MnSi2 (manganese disilicide) (No. 140) / HSE06 (remark: without LO-TO splitting) / highest zone-center phonon 416 cm-1
MgSc2Co2 (No. 71), at 1.5 gigapascals / r²SCAN / density of states within about 0.2 eV of the Fermi level 0.573 states/eV per atom